Calculated properties

We ran LAK on r2SCAN geometries on an O atom (bonded to 3 In; to 4 In without the defect; 2.93 Å from the defect) at an O vacancy (charge 0; the missing O was bonded to 3 In; nearest metals In at 1.9 Å, In at 2.0 Å, In at 3.0 Å, Zn at 3.3 Å and In at 3.6 Å) in InGaZnO4 (amorphous, low density, 4.75 g/cm³) (remark: such values missed their lab check; a learned potential made the glass; the sign means little, as η is near 1) and found that its quadrupole coupling C_Q of ¹⁷O is -2.49 MHz.